Crystal  Space group  System  observed  Functional  Remark  Result
Mg3Pb4S3Se4  Cm, no. 8  antimony dopant on a selenium site (site 4 of 4), on 1 of 12 sublattice sites  -  r2SCAN+rVV10  doubtful: the moment doesn't fit the electron count, so bands are partly filled on this k-mesh  theoretical largest energy gap near the Fermi level 0.393 eV; theoretical energy gap between occupied and unoccupied states 0.000 eV
ZrPd5As  P4/mmm, no. 123  neutral arsenic-on-palladium antisite (11-fold site), calculated in a cell of 28 atoms  -  r2SCAN+D3(BJ)  -  near-Fermi-level density of states (DOS, window half-width ≈ 0.4 eV) 0.422 states/eV per atom
BaRhPdBi2  P2_1/m, no. 11  -  -  rMS-RPBEl  doubtful: it includes the strain energy of another functional's geometry  enthalpy of formation -0.56 eV/atom
Ni2B  Pnma  (001) surface, 6.2 Å film  -  r2SCAN+rVV10  -  specific surface energy 2.68 J/m²
PbSe2  I4/mcm, no. 140  chlorine dopant on a selenium site, on 1 of 16 sublattice sites  -  LDA  doubtful: it includes the strain energy of another functional's geometry  substitution energy E_sub -0.70 eV
W3Se2Te4  P3m1, no. 156  tantalum dopant on a tungsten site (site 2 of 3), on 1 of 12 sublattice sites  -  r²SCAN  doubtful  theoretical largest energy gap near the Fermi level 0.574 eV
rhombohedral BiFeO3  R3c  Be substituting for Fe, 1 in 8  -  TASK  -  net μ_spin per cell 4 μB; maximum local spin moment 4.123 μB
Y3Cu7Zn2  C2/m, no. 12  scandium dopant on an yttrium site (16-fold site), on 1 of 9 sublattice sites  -  r²SCAN  -  a-axis length 8.945 Å; unit cell dimension b 5.160 Å; unit-cell parameter c 8.748 Å; mean dopant-site bond length (CN = 16) 3.045 Å; change in average atomic volume -1.008 %
Ga3AlAs4  P-4m2, no. 115  germanium dopant on an arsenic site (next to 2 Al and 2 Ga), on 1 of 16 sublattice sites  -  SOGGA  doubtful  substitution energy E_sub 1.33 eV
rosiaite (PbSb2O6)  -  -  -  GGA-PBEsol  -  enthalpy of formation -1.52 eV/atom
Ti4Al3  Cmmm, no. 65  zinc dopant on an aluminum site, on 1 of 12 sublattice sites  -  GGA-PBEsol  -  substitution energy E_sub 0.22 eV
Li5CaZn5Sn  Cm  -  -  SG4  -  enthalpy of formation -0.14 eV/atom
YSc2Ni3  P4/mmm  (110) surface, 6.8 Å film  -  HSE12s  -  theoretical bandgap 0.00 eV
Sr2H3B5O11  C2, no. 5  neutral native boron interstitial, calculated in a cell of 42 atoms  -  GGA-PBEsol  -  net μ_spin per cell 1 μB; maximum local spin moment 0.167 μB
GeS2O8  C2/m  P substituting for O (site 2 of 3), 1 in 24  -  LDA  -  net μ_spin per cell 1 μB; maximum local spin moment 0.299 μB
Mo3GeSi5 (010) surface  Imm2, no. 44  9.6 Å thin film  -  r2SCAN+SOC  -  near-Fermi-level density of states (DOS, window half-width ≈ 0.2 eV) 0.491 states/eV per atom
ZnSiO3  Pnma, no. 62  neutral silicon-site vacancy, calculated in a cell of 40 atoms  -  WC  doubtful: the moment doesn't fit the electron count, so bands are partly filled on this k-mesh  net μ_spin per cell 2.476 μB; maximum local spin moment 0.175 μB
Mo3Ir  Pm-3n  -  a = 4.97 Å (A15)  r²SCAN  -  a-axis length 4.974 Å
ZnVF5  C2/c  -  -  r2SCAN+rVV10  -  maximum local spin moment 1.629 μB
Ba2Pt6AlP  R-3m  (11-20) surface, 13.1 Å film  -  GGA-PBEsol  -  electron work function 4.42 eV
Zr2WMoS8  Pmm2, no. 25  -  -  HISS  -  near-Fermi-level density of states (DOS, window half-width ≈ 0.4 eV) 0.288 states/eV per atom
TiIrCuAl  F-43m  Ni substituting for Ir, 1 in 8  -  HSE  -  near-Fermi-level density of states (DOS, window half-width ≈ 0.4 eV) 0.519 states/eV per atom
PdNb2Se6  C2/m, no. 12  neutral selenium-site vacancy (site 1 of 3), vs. pure elements, 45 atoms/cell  -  PET-MAD-S 1.6 (machine-learned potential)  doubtful: it includes the strain energy of another functional's geometry  defect formation enthalpy ΔH_f 2.05 eV
Mg2ZnV2O8  C2/m, no. 12  -  -  LDA  -  mean atomic volume 10.7 Å3/atom